Simulation summary

- VNi2Si [P21/m], at 5 GPa: PBEsol optical reflectivity at a wavelength of 589 nm 59.40 %, index of refraction n for 589 nm light 3.591, absorption index k at 589 nm 3.781, index of refraction n for 193 nm light 1.828, absorption index k at 193 nm 1.974
- high-pressure clinoenstatite (MgSiO3) [C2/c]: HSE06+BSE optical reflectivity at a wavelength of 589 nm 7.571 %, index of refraction n for 589 nm light 1.759 [measured: MgSiO3 (clinoenstatite): refractive index = 1.654 (at 589 nm, single value for biaxial crystal)]